Task: estimate the PBEsol result for YPdAs2 (space group P4/nmm).
Answer: softest optical mode frequency at q = 0 (negative if unstable) 73.54 cm⁻¹